Computed values

HISS run on scheelite-type SrMoO4 (I41/a), H substituting for O, 2.5% H finished: calculated gap between filled and empty levels = 3.145 eV, net spin moment of the cell = 1 μB